Simulation summary

At the HSE06 level, WRh [Pmma, #51] ((010) in-plane biaxial strain of +2.4%) shows a calculated band gap E<sub>g</sub> of 0.0 eV. Experimentally, unstrained WRh (phase not stated) has a band gap of 0 eV (a metal, no gap). At the HSE06+D3(BJ) level, PtSeSO8 [Cm] (-1.6% biaxial strain in the (010) plane) shows a calculated band gap E<sub>g</sub> of 3.6 eV. At the PBEsol level, Ta<sub>2</sub>BeNb<sub>3</sub> [R-3m, #166] shows an electronic DOS in a window of about ±0.2 eV centered on the Fermi energy of 0.913 states/eV per atom, a Voigt–Reuss–Hill shear modulus of 53.32 GPa, a Hill-averaged Young's modulus of 145.7 GPa, a C11 of 261.7 GPa, a C12 of 143.6 GPa and a C13 of 140.0 GPa. According to LDA, ScRhFeCd [I-4m2, #119] has an electronic DOS in a window of about ±0.4 eV centered on the Fermi energy of 1.177 states/eV per atom, an electron spin polarization in an energy window around E<sub>F</sub> of -67.05 % and a largest single-site spin moment (m<sub>max</sub>) of 1.976 μB.